Q: What does PBEsol on r²SCAN geometries give for the point defect Zn$_{\mathrm{Ni}}$ in dinickel silicide (Pnma) (the lowest of the inequivalent sites) (remark: not checked against measurements)?
A: The solution energy of Zn relative to bulk Zn and bulk Ni is 1.25 eV.

Q: What does optB86b-vdW on r²SCAN geometries give for Au on Si's site in RuSi (Pm-3m) (remark: not checked against measurements; may not be converged with the cell's size)?
A: The solution energy of Au relative to bulk Au and bulk Si is 2.57 eV.

Q: What does RPBE on r²SCAN geometries give for Ta on Ti's site in TiAlN2 (I41/amd) (an ordered alloy) (remark: not checked against measurements)?
A: The solution energy of Ta relative to bulk Ta and bulk Ti is 1.59 eV.

Task: estimate the PBEsol on r²SCAN geometries result for interstitial Nb in amorphous ZrB$_2$ (relaxed from the largest voids, mean over sites) (remark: not checked against measurements; a learned potential made the glass).
Answer: E$_{sol}$ vs. bulk Nb 0.26 eV